Simulation summary

- hafnium tin oxide HfSn3O8 (#65): the study of doping limits (r²SCAN, against HSE06's band edges) p-type doping limit relative to the valence band maximum 0.64 eV, n-type Fermi-level limit below EC -1.10 eV
- zinc tin oxide ZnSn3O7 (#10): the study of doping limits (r²SCAN, against HSE06's band edges) p-type doping limit relative to the valence band maximum 1.52 eV, n-type Fermi-level limit below EC -0.57 eV
- WP8O14 (#166): the study of doping limits (r²SCAN+rVV10, against HSE06's band edges) p-type doping limit relative to the valence band maximum -0.06 eV
- Sr3Zr2O5S2 (#36): the study of doping limits (r²SCAN, against HSE06's band edges) p-type doping limit relative to the valence band maximum 0.67 eV, n-type Fermi-level limit below EC 0.03 eV
- magnesium cadmium oxide Mg15CdO16 (#123): the study of doping limits (r²SCAN, against HSE06's band edges) p-type doping limit relative to the valence band maximum -0.99 eV
- lutetium(III) telluride (#166): the study of doping limits (r²SCAN+rVV10, against HSE06's band edges) p-type doping limit relative to the valence band maximum 0.21 eV, n-type Fermi-level limit below EC -0.27 eV
- Ca2Ag3AuZr2O8 (#3): the study of doping limits (r²SCAN, against HSE06's band edges) p-type doping limit relative to the valence band maximum 0.31 eV, n-type Fermi-level limit below EC 2.04 eV
- potassium scandium sulfide KSc3S5 (#62): the study of doping limits (r²SCAN, against HSE06's band edges) p-type doping limit relative to the valence band maximum 0.06 eV, n-type Fermi-level limit below EC -0.46 eV
- phosphorus trioxide (#4): the study of doping limits (r²SCAN+rVV10, against HSE06's band edges) p-type doping limit relative to the valence band maximum -1.05 eV
- tin sesquioxide (#29): the study of doping limits (r²SCAN+rVV10, against HSE06's band edges) p-type doping limit relative to the valence band maximum -0.01 eV, n-type Fermi-level limit below EC -0.10 eV, min(n-type doping limit below CBM, p-type doping limit above VBM) -0.10 eV
- monoclinic lithium zirconate (#15): the study of doping limits (r²SCAN, against HSE06's band edges) p-type doping limit relative to the valence band maximum 1.74 eV, n-type Fermi-level limit below EC 0.37 eV
- HfTi3Si4O16 (#115): the study of doping limits (r²SCAN, against HSE06's band edges) p-type doping limit relative to the valence band maximum 1.97 eV, n-type Fermi-level limit below EC -0.59 eV
- Na2GeSe3 (P21/c): the study of doping limits (r²SCAN+rVV10, against HSE06's band edges) p-type doping limit relative to the valence band maximum 0.33 eV, n-type Fermi-level limit below EC 0.82 eV, min(n-type doping limit below CBM, p-type doping limit above VBM) 0.33 eV
- Hg2SiO4 (#70): the study of doping limits (r²SCAN+rVV10, against HSE06's band edges) p-type doping limit relative to the valence band maximum 0.51 eV, n-type Fermi-level limit below EC -0.23 eV, min(n-type doping limit below CBM, p-type doping limit above VBM) -0.23 eV
- indium aluminum antimonide InAlSb2 (#33): the study of doping limits (r²SCAN+rVV10, against HSE06's band edges) p-type doping limit relative to the valence band maximum -0.70 eV, n-type Fermi-level limit below EC -0.14 eV
- In5As3P2 (C2): the study of doping limits (r²SCAN, against HSE06's band edges) p-type doping limit relative to the valence band maximum -0.50 eV, n-type Fermi-level limit below EC -1.16 eV